First-principles data

Task: estimate the r2SCAN meta-GGA result for a Ga atom (bonded to 4 O; 3.52 Å from the defect) at an O vacancy holding one H (charge +1; as H on metal; the missing O was bonded to 1 In and 2 Ga; nearest metals Ga at 1.9 Å, Ga at 2.5 Å, In at 2.6 Å, In at 2.9 Å and Ga at 3.6 Å) in amorphous In-Ga oxide (In:Ga = 2:1) (remark: not checked against measurements; a learned potential made the glass; without the cell's charged background, about 0.2 eV higher per unit of positive charge; with the core hole its sign may differ).
Answer: Ga 1s binding energy shift in the initial-state approximation, relative to the Ga mean in the pristine film 0.52 eV and Ga 1s binding energy shift without final-state effects, relative to the same atom in the absence of the defect 0.14 eV

Q: What does rev-vdW-DF2 give for the band of the Si-O stretch of OH bonded to Si (one mode per cell) at the reacting site after the step O-H* + HfCl4 → O-HfCl3* + HCl on α-cristobalite SiO2(101) with 2.4 OSiMe3 and 2.4 OH per nm² (1.6 nm² cell) (remark: not checked against measurements; one of several forms of this termination; the product may have lower forms)?
A: The infrared band strength per cell for out-of-plane polarisation is 14 km/mol.

Q: What does HSE06 hybrid DFT give for a Ga dopant on a Mg site neighboring a Li dopant on a Mg site (Ga$_{Mg}$–Li$_{Mg}$) in magnesium oxide (MgO) (Fm$\bar{3}$m) (ground-state structure at each charge state q) (remark: the supercell may bias an open shell's anisotropy; a charge isn't stable at this strain; not checked against measurements)?
A: The formation energy shift for q = +1 at E$_{F}$ = E$_{V}$ under -2% in-plane biaxial strain on (001), energetically preferred orientation is -9 meV and the ΔE$_{form}$ (-1% strain, uniaxial stress ∥ [110], q = +1, E$_{F}$ at VBM, most stable orientation) is 19 meV.

Q: What does LAK on r2SCAN geometries give for an In atom (with a share of the trapped electrons; neighbours O at 2.08, 2.13, 2.13 and 2.32 Å; H at 2.36 Å; nearest metal Ga at 2.78 Å; 2.23 Å from the defect) at an O vacancy with one H 2.2 Å away (charge -1; as H on metal; the missing O was bonded to 3 In and 1 Ga; the metals nearest to the vacant site are Ga at 1.6 Å, In at 2.2 Å, In at 2.5 Å, In at 2.5 Å and Ga at 3.4 Å) in amorphous In-Ga-Zn-O (In:Ga:Zn = 2:1:2) (remark: such values missed their lab check, which had only other elements; a learned potential made the glass; it may ionize in a larger cell; metals trap two of the electrons, and in HSE06 such forms are almost never as stable as charge +1)?
A: The ¹¹⁵In nuclear quadrupole coupling constant (C_Q) is 197 MHz and the η$_{Q}$ is 0.63.